Task: estimate the rVV10 result for InSe3 (space group P1).
Answer: mean electron effective mass 0.27 m_e

Q: What does HSE06 give for Ge substituting for Bi in Ti6ZnBi (space group Pm-3) (1 in 4)?
A: The density of states within about 0.4 eV of the Fermi level is 0.942 states/eV per atom.

Task: estimate the r2SCAN result for W_Cu^0 in W2CoPt4Cu (space group P4/mmm) (32-atom supercell, elemental reference states).
Answer: formation energy -1.5 eV

Q: What does HSE06 give for a (110)-oriented surface of Fr2TlAlF6 (space group Fm-3m) (slab thickness = 9.6 Å)?
A: The mean distance to the nearest neighbour is 2.148 Å, the distance between the film's outermost nuclei is 8.758 Å and the shortest distance between two atoms is 1.776 Å.